First-principles data

## AlCl3 adsorbed on bare Nb(110), coverage 0.81 per nm², intact
rev-vdW-DF2 results
remark: at best metastable, as a reacted form is lower in r2SCAN+rVV10
shortest bond from adsorbate Al to surface Nb: 2.75 Å